{"compound": "tetragonal CsO2", "space_group": "I4/mmm, No. 139", "method": "BEEF-vdW", "spin moment of O [μB]": 0.33}
{"compound": "tetragonal KO2", "space_group": "I4/mmm, No. 139", "method": "PBE", "spin moment of O [μB]": 0.32}